According to PBE0-D3(BJ) on r2SCAN+rVV10 geometries, one NH3 molecule in GeSe₂ in the amorphous state (remark: not checked against measurements; a learned potential made the glass; in some cells counted from a lower form of the glass) has a solution energy E_sol at the lowest-energy site (gas-phase reference, negative = bound, median over 5 simulation cells) of -0.72 eV. At the RPBE on rescaled r2SCAN geometries level, a pair of carbon and hydrogen interstitials in Ru [P6₃/mmc, hexagonal] (supercell with 96 lattice sites) (remark: not checked against measurements) shows a binding energy of the lowest-energy configuration found (positive = attractive) of 0.015 eV. At the DFT-HSE06 level, the complex formed by Ge substituting for Ga and Li substituting for Ga in wurtzite GaN (charge 0, spin 1/2, about Cs symmetry, nucleus: Ga with 4 N at 1.93 to 1.96 Å, 1.94 Å from the atom with the most spin, mean of 2 alike) shows a nuclear quadrupole coupling constant (NQCC) of gallium-69 of 15.6 MHz, an asymmetry parameter η of 0.31, an atomic spin population (Voronoi partitioning) of -0.006 electrons, an atomic s spin population ρ_s (PAW sphere) of -0.005 electrons, a p-orbital spin population in the atom's PAW sphere of -0.011 electrons and an atomic d spin population ρ_d (PAW sphere) of 0.008 electrons. At the HISS level, the complex formed by C substituting for O and La substituting for Hf in monoclinic HfO₂ (4-fold Hf-coordinated O site, mean distance 2.20 Å, total magnetic moment 0 μB for q = -1 and 1 μB for q = -2, metastable configuration for q = -2) (remark: a lower electronic state was found; other motions may carry the capture; the host also self-traps holes; from an extrapolated curve; such barriers missed their lab check, and real ones can be far lower) shows a Marcus barrier height for hole trapping at the defect with charge -2 of 0.37 eV.